First-principles data

Task: estimate the HSE result for the (V_N–Si_B) defect complex in BN in F-43m (charge +1, spin 1/2, about Cs symmetry, nucleus: B with 3 N at 1.52 to 1.55 Å, with the most spin, mean of 2 alike) (remark: in a test radical the isotropic part was over 25% off the all-electron value).
Answer: A(¹¹B) principal value (smallest in magnitude) 97.6 MHz, intermediate-magnitude principal value of the ¹¹B hyperfine tensor 99.7 MHz, largest-magnitude principal value of the ¹¹B hyperfine tensor 161 MHz and core contribution to A_iso(¹¹B) -25.5 MHz

Task: estimate the HSE result for the (N_O–B_Si) defect complex in sinoite (Si2N2O) (charge 0, spin 1, about C1 symmetry, nucleus: B with 4 N at 1.55 to 1.59 Å, part of the defect, 1.59 Å from the atom with the most spin) (remark: in a test radical the isotropic part was over 25% off the all-electron value).
Answer: A(¹¹B) principal value (smallest in magnitude) -10.6 MHz, intermediate-magnitude principal value of the ¹¹B hyperfine tensor -17.6 MHz, largest-magnitude principal value of the ¹¹B hyperfine tensor -17.8 MHz and core contribution to A_iso(¹¹B) 1.93 MHz

Q: What does HSE give for the (F_O–B_Si) defect complex in hafnon (HfSiO4) (charge +1, spin 1/2, about Cs symmetry, nucleus: B with 3 O at 1.35 to 1.43 Å, part of the defect, 1.43 Å from the atom with the most spin) (remark: in a test radical the isotropic part was over 25% off the all-electron value)?
A: The A(¹¹B) principal value (smallest in magnitude) is -19.3 MHz, the intermediate-magnitude principal value of the ¹¹B hyperfine tensor is -30.3 MHz, the largest-magnitude principal value of the ¹¹B hyperfine tensor is -34.7 MHz and the core contribution to A_iso(¹¹B) is 2.24 MHz.